DFT results

Q: What does r²SCAN give for Zr4CO (space group Pnc2, orthorhombic)?
A: The T_c (μ* = 0.10) is 6.1 K and the T_c (μ* = 0.16) is 2.9 K.